Calculated properties

monoclinic KCuGaF6 (P21/c, monoclinic) by DFT-r2SCAN => averaged K self-IFC 25 N/m, averaged Cu self-IFC 223 N/m, averaged Ga self-IFC 380 N/m, averaged F self-IFC 129 N/m